crystal & space group & case & theory & remark & result \\
\hline
HNMe2 adsorbed on β-Si3N4(0001) with 6.0 F and 6.0 NH per nm² & - & adsorbed without dissociation, 0.67/nm² & r²SCAN+rVV10 & not checked against measurements & E$_{ad}$ (negative values indicate attraction to the surface) -0.54 eV \\
polar orthorhombic Hf$_{0.5}$Zr$_{0.5}$O$_2$ (space group Pca2₁) & - & (001)-oriented film at +3% epitaxial strain, biaxial, one Hf$_{16}$Zr$_{16}$O$_{64}$ special quasirandom structure, uniform switching in which polar layers become spacers and vice versa & r²SCAN+rVV10 & this method missed its lab check; the path passes a structure below both polar states; real films switch at far lower fields & theoretical intrinsic coercivity from the steepest slope of the polarization-reversal path, forward 29.3 MV/cm; E$_c$,int from the path's maximum slope, backward direction 31.7 MV/cm \\
amorphous In-Ga-Zn oxide (In:Ga:Zn = 1:3:2) & - & O atom (bonded to 2 Ga; 2.95 Å from the defect) at interstitial H (charge -1; as H on metal; nearest metals Ga at 1.5 Å, Zn at 2.6 Å, Ga at 3.0 Å, Ga at 3.0 Å and Ga at 3.1 Å) & r²SCAN & such values missed their lab check; a learned potential made the glass; usually not the lowest form at this charge; the sign means little, as η is near 1 & C_Q (e²qQ/h) of ¹⁷O -5.32 MHz; EFG tensor asymmetry 0.92 \\
gas-phase ion-pair dissociation e⁻ + SnCl$_4$ → SnCl$_3$⁺ + Cl⁻ + e⁻ & - & - & B2GP-PLYP-D3(BJ)//ωB97X-D3(BJ) & not checked against measurements & thermodynamic threshold (T = 0 K) 8.66 eV \\
aqueous cleavage of the Al-N bond of Al(OH)2(H2O)-NHAl(OH)2(H2O) (a cluster model of AlN) by NH2OH (by its O) & - & 3 additional explicit waters, etchant concentration 1 mol/L, via initial coordination of the entering group to the metal & B3LYP-D4/C-PCM & this method missed its lab check; the metal has fewer neighbors than in many solids, so may react far more easily than its film; the metal may hold too few waters; ωB97M-V's barriers on metals are below measured ones; forms with a further bridge, which can be much lower, were left out & Gibbs free energy increase at 25 °C between the two points that define the ωB97M-V barrier 64.8 kJ mol⁻¹ \\
tetragonal (P42/nmc) HfO2 with Co on 6.25% of the cation sites and compensating vacancies on 3.12% of the O sites & - & stress-free, one quasi-random Hf30Co2O62 cell & r²SCAN+rVV10 & the tetragonal cell is distorted, and is tetragonal only on average & average volume per cation 32.84 Å^3; total spin moment of the supercell, FM-initialized 6 Bohr magnetons \\
B2 RuGa & Pm$\bar{3}$m & - & LAK & not checked against measurements & combined area of the spin-up and spin-down Fermi surfaces 52.1 Å⁻²; v$_F$ (Fermi-surface average) 6.97 ×10⁵ m/s; DOS at E$_F$ 0.875 states/(eV atom) \\
Co/θ-TaN(0001) (single adatom, clean Ta-terminated surface) & - & - & rev-vdW-DF2 & functionals disagree on its spin & shortest interatomic distance to Ta at the equilibrium adsorption site (lowest in energy) 2.43 Å; vertical distance above the outermost atom of the clean surface, at the minimum-energy site 1.76 Å; QTAIM (Bader) charge at the minimum-energy site -0.60 e; adatom spin moment magnitude (Hirshfeld) at the preferred adsorption site 0.00 Bohr magnetons \\
Si-terminated RhSi(011) surface (MnP type, axes b < a < c) with adsorbed P atoms & - & slab area 1.58 × 10⁻¹⁴ cm² per cell & rev-vdW-DF2 & - & work function for an areal density of 0.6 adsorbates per nm² 4.89 eV; q$_{Bader}$ per adsorbate (average, 0.6 nm⁻²) -0.65 e; work function for an areal density of 2.5 adsorbates per nm² 5.01 eV; q$_{Bader}$ per adsorbate (average, 2.5 nm⁻²) -0.64 e; work function for an areal density of 7.6 adsorbates per nm² 5.14 eV; q$_{Bader}$ per adsorbate (average, 7.6 nm⁻²) -0.15 e \\
Ga-Zn-O in the amorphous phase (Ga:Zn at. ratio 1:1) & - & O atom (bonded to 2 Ga and 1 Zn; 3.69 Å from the defect) at interstitial H (charge +1; as a hydroxyl; nearest metals Ga at 2.3 Å, Zn at 2.3 Å, Ga at 2.4 Å, Ga at 2.6 Å and Zn at 2.8 Å) & LAK on r²SCAN geometries & such values missed their lab check; a learned potential made the glass & C_Q (e²qQ/h) of ¹⁷O 4.81 MHz \\
Si$_3$Ge (P-4m2) with a substitutional Sn concentration of 7.5×10²⁰/cm³ (6.25% of Ge lattice sites) & - & ordered alloy, periodically repeated neutral dopants, lattice constants fixed at the undoped r2SCAN values, no SOC & r²SCAN & not checked against measurements & doping-induced valence band edge shift (aligned at the host cores) 0.025 eV; unfolded weight at the valence band edge E$_v$ 99 %; Sn-projected weight of the valence-band edge 3.4 %; doping-induced conduction band edge shift (aligned at the host cores) -0.005 eV; CBM spectral weight 99 %; tin character of the conduction band edge 3.2 % \\
gas-phase dissociative electron attachment e⁻ + WO2(NMe2)2 → WO(NMe2)2⁻ + O & - & - & ωB97M-V//ωB97X-D3(BJ) & not checked against measurements & thermodynamic threshold (T = 0 K) 6.71 eV \\